When Pb<sub>2</sub>TiSnO<sub>6</sub> (space group I4mm) (biaxial ε<sub>∥</sub> = +1.6%, (001) plane) is calculated with DFT (r2SCAN) (remark: doubtful), the hole conductivity effective mass (directional harmonic mean) is 0.708 m_0.
We ran WC on zirconium orthogermanate (space group Cmmm) and found that its hole conductivity effective mass (directional harmonic mean) is 1.725 m_0.